Calculated properties

the reaction Rh(CH2CHCHCH2)(Cp)* → Rh(cyclo[CCHCHCHCH])(CH2CHCHCH2)* + H* on Rh(211) was studied in r2SCAN+rVV10//rev-vdW-DF2 (remark: this method puts whole depositions too far uphill; the slab's lower magnetic state isn't used), where its reaction energy relative to isolated adsorbed species, without coadsorbate interactions equals -1.06 eV.